According to HSE06, tetragonal YOCl (space group P4/nmm) has a calculated band gap of 6.42 eV.

According to GW (G0W0 from r2SCAN), NaBC (space group P-6m2) has a calculated band gap of 1.29 eV.